DFT results

According to GGA-PBEsol, CaFeIrGe2 (space group I-4m2) (+1.5% biaxial strain in the (100) plane) has a total magnetic moment per atom of 0.2 μB per atom.
At the HSE level, Cs3 F6 Rh1 (space group No. 12) (ε_[010] = -1%, uniaxial) shows a theoretical energy gap of 4.7 eV.